DFT results

## hydroxylated tetragonal SrTiO3(001), SrO-terminated, with 3.3 OH bridging two Sr and 3.3 lattice OH per nm², etch step *Sr + *OH + HF(g) + HF(g) → *Sr-F + HF(g) + H2O(g) (HF turning OH into H2O, with a second HF as the proton's relay, with its F going to Sr), 1.21 nm² surface cell
r2SCAN+rVV10 results
remark: not checked against measurements; a better way to the gas may need less; other bonds change too; the surface is metastable, as it has a lower form
ΔE_des for both gaseous products: 2.97 eV